{"formula": "interstitial Y atom in Si-rich hydrogenated amorphous silicon nitride (a-SiN:H) containing 13 at.% H", "case": "in charge state +1, mean value across supercells", "xc": "DFT (r2SCAN)", "remark": "not checked against measurements; the glass is a bond-switching model", "overall barrier to travel 10 Å from the most stable position [eV]": 3.53}
{"formula": "an extra Ir atom in amorphous Si2N2O", "case": "charge 0, mean over cells", "xc": "DD-PBE0 on r2SCAN geometries", "remark": "not checked against measurements; a learned potential made the glass; the guest binds to a flaw of the glass in some cells", "overall barrier to travel 10 Å from the most stable position [eV]": 3.62}
{"formula": "Rh interstitial in a-TiO2", "case": "in charge state +3, mean value across supercells", "xc": "DFT (r2SCAN)", "remark": "not checked against measurements; a learned potential made the glass", "overall barrier to travel 10 Å from the most stable position [eV]": 3.26}
{"formula": "Ni interstitial in a-As2Se3", "case": "in charge state +1, mean value across supercells", "xc": "DFT (r2SCAN)", "remark": "this method missed its lab check; a learned potential made the glass; the guest binds to a flaw of the glass in some cells; a lower path may be missing", "overall barrier to travel 10 Å from the most stable position [eV]": 0.98}
{"formula": "Ga interstitial in a-Ta2O5", "case": "in charge state +3, mean value across supercells", "xc": "HSE06 on r2SCAN geometries", "remark": "not checked against measurements; a learned potential made the glass", "overall barrier to travel 10 Å from the most stable position [eV]": 2.35}
{"formula": "Ni interstitial in a-HfAl2O5", "case": "in charge state 0, mean value across supercells", "xc": "HSE06 on r2SCAN geometries", "remark": "not checked against measurements; a learned potential made the glass; an electronic state is unsure", "overall barrier to travel 10 Å from the most stable position [eV]": 1.92}
{"formula": "Mo interstitial in a-Y2Si2O7", "case": "in charge state 0, mean value across supercells", "xc": "DFT (r2SCAN)", "remark": "not checked against measurements; a learned potential made the glass; a lower path may be missing", "overall barrier to travel 10 Å from the most stable position [eV]": 3.02}
{"formula": "In interstitial in a-CaMgSi2O6", "case": "in charge state +1, mean value across supercells", "xc": "DFT (r2SCAN)", "remark": "not checked against measurements; a learned potential made the glass; a lower path may be missing", "overall barrier to travel 10 Å from the most stable position [eV]": 2.35}